Calculated properties

formula; space group; case; method; a [angstrom]; mass per unit volume [g/cm3]; mean nearest-neighbour distance [angstrom]; minimum first-shell distance around Pt [angstrom]; volume strain εV [%]; experiment
Pt2Si; P63/mmc, No. 194; 8 GPa; DFT (PBEsol); 4.088; 16.49; 2.498; 2.360; -3.835; Pt2Si (I4/mmm) at ambient pressure: density 16.268 g/cm³ (X-ray)